Computed values

(101) surface of α-cristobalite SiO2 with a single-silanol density of 4.9 nm⁻², O atom (bonded to O and Si of the surface) of reacted atomic O (turned into HO2 (with OH from the slab, on Si)), at a coverage of 0.61/nm² / PBEsol ΔSCF on r²SCAN+rVV10 geometries (remark: its lab check passed, but had no case like this; other products may be lower; less sure, as electrons probably drifted into a level that the hole pulls down) / O 1s XPS binding energy referred to the vacuum level of the surface before adsorption and calibrated to a single measured peak: 539.27 eV / O 1s relative binding energy (substrate line set to zero): 1.33 eV
hydroxylated α-Al2O3 (0001) facet with bridge-bonded OH at a surface concentration of 15.3/nm², surface O atom (bonded to H and Al, and to Al of the adsorbate; donating 2 H bonds to O; 0.2 Å above the adsorbate-free surface's top heavy atom) beside the adsorbed product of the step O-H* + O-AlMe(OiPr)* → (O)2Al(OiPr)* + CH4 (earlier: AlMe2(OiPr) monomer binds at O-H and loses Me as CH4), at a coverage of 0.73/nm² / r²SCAN ΔSCF on r²SCAN+rVV10 geometries (remark: its lab check passed, but had no case like this; the product may have lower forms) / O 1s XPS binding energy referred to the vacuum level of the surface before adsorption and calibrated to a single measured peak: 536.33 eV / O 1s relative binding energy (substrate line set to zero): 2.09 eV / O 1s BE shift from the substrate line (initial-state part only): 1.44 eV / O 1s core-level shift from the substrate line (final-state part only): 0.65 eV